Calculated properties

At the r²SCAN level, orthorhombic PtZr$_4$Si$_2$ (space group Cmmm) shows a magnetic moment per atom of 0.00 μB/atom.
According to r²SCAN, tetragonal Al$_8$Fe$_4$Mo (space group I4/mmm) has a magnetic moment per atom of 0.47 μB/atom.
According to r2SCAN+rVV10, tetragonal CsClF$_2$ (space group I4/mcm) has a magnetic moment per atom of 0.00 μB/atom.
According to PBE, orthorhombic Si (space group Ibam) has a magnetic moment per atom of 0.00 μB/atom.
According to r2SCAN+rVV10, rhombohedral KCON (space group R-3c) has a magnetic moment per atom of 0.00 μB/atom.
At the r²SCAN level, tetragonal Ru$_4$LaB$_4$ (space group P4$_2$/nmc) shows a magnetic moment per atom of 0.00 μB/atom.
At the r²SCAN level, monoclinic double perovskite TaLuSr$_2$O$_6$ shows a magnetic moment per atom of 0.00 μB/atom.
According to r²SCAN, tetragonal Mo$_2$YLiO$_8$ (space group I-4) has a magnetic moment per atom of 0.00 μB/atom.
At the r2SCAN+rVV10 level, MnGeN2 (space group P-4m2) shows a magnetic moment per atom of 0.00 μB/atom.
At the r²SCAN level, tetragonal Ga$_2$Co (space group P4/mmm) shows a magnetic moment per atom of 0.02 μB/atom.
At the r2SCAN+U level, monoclinic MnLi$_3$Cl$_6$ (space group C2/m) (remark: the magnetic order is undecided) shows a magnetic moment per atom of 0.00 μB/atom.
At the PBE level, cubic VB (space group Fm-3m) shows a magnetic moment per atom of 0.00 μB/atom.
At the r²SCAN level, monoclinic ScSrLiF$_6$ (space group C2) shows a magnetic moment per atom of 0.00 μB/atom.
At the r²SCAN level, MgNiZn2 (space group F-43m) shows a magnetic moment per atom of 0.00 μB/atom.
According to r²SCAN, trigonal Mo$_3$Rb$_2$Se$_7$ (space group P321) has a magnetic moment per atom of 0.00 μB/atom.
According to r2SCAN+U, orthorhombic Fe$_3$LaCa$_2$O$_8$ (space group Pmc2$_1$) has a magnetic moment per atom of 0.00 μB/atom.